SrCaLaBiO6 (Pc, #7) by r²SCAN -> compression modulus 119 GPa
alpha-sodium metavanadate (C2/c, #15) by r2SCAN+rVV10 -> compression modulus 37 GPa